DFT results

compound; case; method; defect formation enthalpy ΔHf [eV]
A15 Cr3Si; neutral Cr-on-Si antisite defect (Cr_{Si}), 32-atom cell, Si-rich; PBEsol; 2.90